First-principles data

bare, unpassivated (10-10) GaN, adsorbed product of the step Hf(NMe2)4 → Hf(NMe2)3* + NMe2*, areal coverage of 1.01 per square nanometer
functional: r²SCAN on r²SCAN+rVV10 geometries
remark: the product may have lower forms
vacuum level with the adsorbate relative to that of the adsorbate-free surface: -1.50 eV

amorphous Al2O3 with 7.2 OH per nm², intact adsorbed CH2, coverage 0.90 per nm²
functional: r²SCAN on r²SCAN+rVV10 geometries
remark: one small patch, and a learned potential made the glass; the surface is metastable, as it has a lower form; at best metastable, as a reacted form is lower; a bond of the surface opens
vacuum level with the adsorbate relative to that of the adsorbate-free surface: -0.62 eV

clean m-ZrO₂(-111), adsorbed product of the step HfCl3* → HfCl2* + Cl* (earlier: HfCl4 dissociates at its bond to Cl), areal coverage of 0.75 per square nanometer
functional: r²SCAN on r²SCAN+rVV10 geometries
remark: the product may have lower forms
vacuum level with the adsorbate relative to that of the adsorbate-free surface: 0.84 eV

amorphous HfO₂ bearing 6.7 OH groups per square nanometer, reacted CO2 (turned into CHO3 (with OH from the slab, on Hf)), areal coverage of 0.84 per square nanometer
functional: r²SCAN on r²SCAN+rVV10 geometries
remark: one small patch, and a learned potential made the glass; other products may be lower
vacuum level with the adsorbate relative to that of the adsorbate-free surface: 0.48 eV